Simulation summary

Calculations on orthorhombic Cs2Pd3S4 (space group Fmmm) (T = 600 K) with r2SCAN+rVV10 yield a κ_ph ∥ a of 2.0 W/m·K, a b-direction phonon thermal conductivity k_ph of 2.0 W/m·K and a κ_lat (c axis) of 0.35 W/m·K.
Calculations on cubic Ga8As7P (space group F-43m) (T = 600 K) with r2SCAN meta-GGA yield a lattice thermal conductivity of 16 W/m·K, a κ_L (isotopically pure) of 16 W/m·K, a lattice thermal conductivity including grain-boundary scattering (100 nm grains) of 7.4 W/m·K, a lattice thermal diffusivity (D_lat) of 8.7 mm²/s, an isochoric volumetric heat capacity of 1.81 MJ/(m³ K) and a heat-capacity-weighted anharmonic linewidth (% of frequency) of 1.3.
Calculations on columbite magnesium niobate (T = 600 K) with r2SCAN meta-GGA yield a lattice thermal conductivity of 3.3 W/m·K, a κ_L (isotopically pure) of 3.3 W/m·K, a lattice thermal conductivity including grain-boundary scattering (100 nm grains) of 2.8 W/m·K, a lattice thermal diffusivity (D_lat) of 1.0 mm²/s, an isochoric volumetric heat capacity of 3.34 MJ/(m³ K) and a heat-capacity-weighted anharmonic linewidth (% of frequency) of 3.9.
With r2SCAN+rVV10, we obtain for rhombohedral Sb2Te2S (space group R-3m) (T = 300 K) a κ_ph ∥ a of 2.1 W/m·K, a b-direction phonon thermal conductivity k_ph of 2.1 W/m·K and a κ_lat (c axis) of 0.55 W/m·K.